formula & symmetry & method & remark & result \\
\hline
AgCu$_{3}$F$_{6}$ & C2/m & DFT-r2SCAN & - & net magnetic moment 0.2 μB/atom \\
CoSi64 & R-3m & DFT-HSE06 & HSE06's gap comes out well under the semilocal one, so its electrons may have settled in another state & computed band gap 0.0 eV \\
AuSn$_{4}$Se$_{2}$S & P2/m & r2SCAN+rVV10 & - & bulk modulus 62 GPa \\
Er$_{3}$Ni$_{6}$Al$_{2}$ & Im$\bar{3}$m & DFT-r2SCAN & - & shear modulus 60.7 GPa; Young's modulus 155 GPa; Poisson ratio 0.27; density 8.85 g/cm³; hydrostatic bulk modulus 115 GPa; universal anisotropy index 0.39 \\
Cs4Sn3Br10 & I4/mmm & r2SCAN+rVV10 & - & computed least direct gap 0.87 eV; computed band gap with spin-orbit coupling 0.64 eV \\
FeSiO3 & Pbca & r2SCAN+U & - & nearest neighbours (Si–O) 1.60 Å; nearest neighbours (Fe–O) 1.99 Å \\
SrCa11 & P6/mmm & DFT-r2SCAN & - & log moment slope with log volume -0.68; hydrostatic bulk modulus 16.4 GPa \\
Cm4Se7S & P1 & DFT-r2SCAN & - & electron mass (at 3° from a) 0.35 m_e; electron mass (at 3° from b) 0.41 m_e; electron mass (along c) 0.61 m_e \\